Q: What does DD-r²SCAN give for the F-O pair (F_{i}–O_{i}) in diamond cubic silicon (Fd-3m, cubic) (lowest formation energy configuration for each q)?
A: The V_rel (q = +1, E_F = VBM) is 21.2 Å³, the relaxation volume for q = +1, E_F at the CBM is 18.5 Å³, the lowest (most negative or least positive) strain derivative of the formation energy among defect orientations, (001) biaxial tension, charge state +1, Fermi level at the valence band maximum is -170 meV/%, the biaxial strain coefficient of the defect formation energy ((001) plane, tensile positive), highest value over all orientations, charge state +1, Fermi energy at the valence-band edge is -157 meV/%, the minimum ∂E_form/∂ε over orientations, uniaxial tension along [110] with lateral relaxation, charge state +1, Fermi level at E_v is -144 meV/% and the max. dE_f/dε over orientations (uniaxial stress ∥ [110], tensile ε > 0, q = +1, E_F = E_VBM) is -3 meV/%.

Q: What does DFT-HSE06 give for Mn on the B site in cubic BN (boron nitride) (F-43m, cubic) (lowest formation energy configuration for each q) (remark: the spin is unsure; not checked against measurements)?
A: The defect relaxation volume for q = 0 is 10.2 Å³, the lowest (most negative or least positive) strain derivative of the formation energy among defect orientations, (001) biaxial tension, q = 0 is -496 meV/%, the max. slope of formation energy vs. (001) biaxial tensile strain across orientational variants of the defect, charge 0 is -356 meV/%, the dE_f/dε for uniaxial stress ∥ [110] (ε > 0 in tension, q = 0, min. over orientations) is -250 meV/% and the rate of change of the formation energy with uniaxial-stress tensile strain along [110], q = 0, highest value over orientations is -180 meV/%.

Q: What does DFT-HSE06 give for the Mg-O pair (Mg_{Zn}–O_{i}) in monoclinic InGaZnO4 (IGZO) (P2/m, monoclinic) (ordered cations, ground-state configuration in each charge state) (remark: not checked against measurements)?
A: The V_rel (q = -2, E_F = VBM) is 5.2 Å³, the relaxation volume for q = -2, E_F at the CBM is -2.2 Å³, the linear strain dependence of the formation energy under in-plane biaxial tension on (001), defect charge -2, Fermi level pinned at the valence band edge is -278 meV/% and the rate of change of formation energy with axial tensile strain, stress applied along [100] only, charge -2, electron chemical potential at the valence band maximum is -61 meV/%.

Q: What does DD-r²SCAN give for the vacancy-vacancy pair (V_{O}–V_{Zn}) in wurtzite zinc(II) oxide (P6_3mc, hexagonal) (lowest formation energy configuration for each q) (remark: not checked against measurements)?
A: The defect relaxation volume for q = 0 is 7.9 Å³, the slope of the defect formation energy versus biaxial strain in the (001) plane (tensile positive) for charge state 0 is -97 meV/% and the formation energy change per unit tensile strain under [100] uniaxial stress, defect charge 0 is -26 meV/%.